| formula | method | remark | σ(Ea) of the defect diffusivity across samples, q = +1, T = 100–400 °C [eV] |
|---|---|---|---|
| H_i in amorphous InGaZnO4 with a low mass density of 4.75 g/cm³ | HISS + transition-state theory with r²SCAN prefactors | a learned potential made the glass; the activation energy is too high, to judge by measurements | 0.24 |